Computed values

r2SCAN+rVV10 gives In_Pd in SrPdP (P2₁3, no. 198) (1/8 substitution) an energy of substitution of 1.67 eV.
SevenNet-0 (machine-learned potential) predicts that Ca₆Sc₂Cu₃Au₅ (I4mm, no. 107) has a max. Γ phonon freq. (computed cell) of 191.5 1/cm and an energy of mixing ΔE_mix (reference states: Ca₃ScAu₄ and Ca₃ScCu₄, both in space group P4/mmm) of 0.794 meV per atom.
optB86b-vdW gives the (110) surface of Ag2TeS (Cmc21) (4.1 Å film) an ionization potential of 5.50 eV.
DFT (r2SCAN) predicts that the (010) Nb₂AsP surface (Imm2, no. 44) (slab thickness = 5.1 Å) has a mean nearest-neighbour distance of 2.498 Å, a height difference between the highest and lowest nuclei in the film of 3.346 Å and a minimum interatomic distance of 2.355 Å.
hybrid DFT (HSE06) gives Mg₂SnGe₂O₈ (C2/m, no. 12) a mean separation ⟨d⟩ between germanium and its 6 closest neighbors of 1.911 Å and a mean separation ⟨d⟩ between tin and its 6 closest neighbors of 2.047 Å.
r2SCAN+rVV10 gives Fe4PdNi5 (Pmmm) a density of states within about 0.4 eV of the Fermi energy of 0.662 states/eV per atom, a spin polarization around the Fermi energy of -57.60 % and a highest spin magnetic moment among all atomic sites of 3.104 μB.
PET-OMat-S (machine-learned potential) predicts that WSi₂C₃ (I4̄m2, no. 119) has an E_f of 0.20 eV/atom.
HISS gives Te_Se (next to 2 Cu and 2 Ge) in orthorhombic copper germanium selenide (1/15 substitution) a density of states within about 0.4 eV of the Fermi energy of 0.021 states/eV per atom.